Computed values

r²SCAN gives CsC2O2 [C2/m] a volume of 18.9 Å³ per atom. SOGGA predicts that Al3PAsSb [Cm] has a volume of 23.9 Å³ per atom. Measurements on unstrained CdSiP2 (chalcopyrite, I-42d) find a density of 4 g/cm³. Measurements on unstrained CdSiP2 (tetragonal, I-42d) find a = 5.678, c = 10.423 Å. r²SCAN gives CdSiP2 chalcopyrite (-0.5% biaxial strain parallel to (001)) a lattice constant a of 5.665 Å, a lattice constant c of 10.53 Å, a density of 3.978 g/cm³, a mean distance to the nearest neighbour of 2.329 Å, a shortest distance from Cd to its first shell of neighbours of 2.562 Å and a longest distance from Cd to its first shell of neighbours of 2.562 Å. LDA gives Ga4CN2O [I-42m] (at the lattice parameters of Al4CN2O) a calculated smallest direct gap of 2.145 eV. PET-MAD-S 1.6 (machine-learned potential) predicts that In2GaAlP4 (indium gallium aluminum phosphide) [I-42m] has a volume of 22.9 Å³ per atom. HSE03 predicts that CaPdGa2Ge (calcium palladium gallium germanide) [I4mm] has a calculated band gap of 0.00 eV. LDA predicts that Al6GaP4As3 [R3m] (remark: doubtful: it includes the strain energy of another functional's geometry) has an energy of formation of -0.51 eV per atom. r2SCAN+D3(BJ)-ATM gives ZrTi3N4O2 [Amm2] (remark: doubtful) a mean electron mass of 0.35 electron masses. GGA-PBEsol predicts that Zn3Te2O [Cmc21] (remark: doubtful) has a static permittivity of 14.3. LDA predicts that MgPbSe2 (magnesium lead selenide) [P-3m1] has a calculated smallest direct gap of 0.691 eV. PET-MAD-S 1.6 (machine-learned potential) predicts that the Ti-Ir-Zn compound TiIrZn2 [F-43m] has an energy of formation of -0.47 eV per atom. GGA-PBEsol gives ordered CdS0.2Te0.8 [Imm2] (remark: without LO-TO splitting) a top optical phonon of 260 cm⁻¹. WC predicts that YScV2O8 (yttrium scandium vanadium oxide) [I-4] (+0.75% biaxial strain parallel to (001)) has a calculated band gap of 2.45 eV. rigid-ion Morse (force field) predicts that BaSr2NiO4 [C2/c] has a lowest optical phonon at the zone centre (negative if imaginary) of 17.32 cm⁻¹. PET-OMAD-S (machine-learned potential) predicts that ordered TaGe0.5Si1.5 [P4/nmm] has a shear modulus (Hill average) of 105.0 GPa, a Young's modulus (Hill average) of 260.8 GPa, an elastic constant C11 of 327.7 GPa, an elastic constant C12 of 49.40 GPa, an elastic constant C13 of 108.7 GPa and an elastic constant C33 of 331.2 GPa. When As2S3 (orpiment, P21/c) is measured, the formation enthalpy is -0.172 eV/atom (single crystal, 298 K). rVV10 gives anorpiment (As2S3) an energy of formation of -0.24 eV per atom. HSE predicts that Cs4Sn3PbSb4 (cesium tin lead antimonide) [P3m1] has a volume of 42.0 Å³ per atom. r2SCAN+SOC gives BeCu2SnTe4 (beryllium copper tin telluride) [I-4] (remark: doubtful: it includes the strain energy of another functional's geometry) an energy of formation of -0.24 eV per atom. LDA gives Ca2GaNbO6 (calcium gallium niobium oxide) [I4/m] a volume of 11.2 Å³ per atom. LAK gives KTaP2 (potassium tantalum phosphide) [I-42d] an energy of formation of -0.48 eV per atom. r²SCAN predicts that the Ca-Rh-Zn compound Ca2Rh3Zn [R-3m] has a resistivity from phonons at 300 K (in the basal plane) of 38.43 μΩ cm, a resistivity from phonons at 300 K (along c) of 80.29 μΩ cm, an electron-phonon coupling constant λ of 0.514 and an electrons' mean free path at 300 K of 5.305 nm. Measurements on HfAl3 (I4/mmm) at ambient pressure find a density of 6.31 g/cm³ (X-ray). r²SCAN gives the Hf-Al compound HfAl3 [Pm-3m] (under 12 GPa pressure) a lattice constant a of 3.942 Å, a density of 7.032 g/cm³, a mean distance to the nearest neighbour of 2.788 Å and a mean distance from the Hf site to its 12 nearest neighbours of 2.788 Å. r²SCAN gives ordered LiTe0.75S0.25 [P1] a hole mass (harmonic mean over directions) of 0.753 m_e, a highest zone-centre vibration of the computed cell of 361.7 cm⁻¹ and an energy of mixing from LiS and LiTe in the P-1 structure of 26.31 meV/atom. B3PW91 gives Bi2SnSe5 (bismuth tin selenide) [P1] a calculated smallest direct gap of 2.210 eV.